crystal  symmetry  system  theory  volume that one added H atom takes up [Å³]  change of the cell's net moment with one H atom added [μB]
CaCuIn5  P4/mmm  interstitial H  DFT (r2SCAN)  8.1  0.00
c-diindium trioxide  -  H_i  DFT (r2SCAN)  8.7  0.00
orthorhombic HfZr2N4  Cmcm, orthorhombic  H_i  DFT (r2SCAN)  0.7  0.00
Gd2Si2O7  P21/c  interstitial H  DFT (r2SCAN)  5.4  0.11
cubic ScHf6N8  Fm-3m, cubic  H_i  DFT (r2SCAN)  2.0  0.00
tetragonal CeMn2Ge4O12  P4/nbm, tetragonal  H_i  r2SCAN+U  9.5  0.33